r²SCAN run on beta-Ga2O3 in C2/m, vacancy of O next to a vacancy of O, on the O site with 3 Ga neighbours at a mean 1.91 Å and the O site with 3 Ga neighbours at a mean 1.87 Å, net spin 0 μB at charge +2 and 1 μB at charge +1 (remark: one charge is never the lowest (negative U); from an extrapolated curve; such values missed their lab check) finished: relaxation energy in charge state +1, from the equilibrium geometry of charge state +2 = 1.15 eV, S (q = +1, from the q = +2 geometry) = 51
ωB97M-V//r²SCAN+rVV10 run on AlN(0001) fully covered by NH₂ and NH₃ in a 3:1 ratio, one per top Al site, reaction N-H* + MoF6 → N-MoF5* + HF, A = 1.00 nm² per cell (remark: not checked against measurements; other bonds change too; the polar slab has an unscreened field) finished: reaction energy from the separated reactants to the adsorbed products = -1.73 eV, ΔE_rxn (separated reactants → separated products) = -1.13 eV, ΔE_des (gaseous product) = 0.60 eV
B2GP-PLYP-D3(BJ)//ωB97X-D3(BJ) run on gaseous Al(SH)2, name: bis(sulfanyl)aluminium (remark: not checked against measurements) finished: vertical IE = 7.96 eV, adiabatic ionization energy (AIE) = 7.12 eV, vertical electron affinity = 1.45 eV, EA (adiabatic) = 1.91 eV, vertical detachment energy of the anion = 2.25 eV
r²SCAN run on reduced-density amorphous InGaZnO₄ (ρ = 5.24 g cm⁻³), O atom (bonded to 1 In and 2 Zn; to 1 In, 2 Ga and 1 Zn without the defect; 2.66 Å from the defect) at an O vacancy (charge +2; the missing O was bonded to 2 In and 2 Zn; nearest metals Zn at 2.3 Å, Zn at 3.1 Å, In at 3.1 Å and In at 3.2 Å) (remark: such values missed their lab check; a learned potential made the glass) finished: ¹⁷O NMR quadrupolar coupling parameter C_Q = 4.98 MHz, η (EFG) = 0.59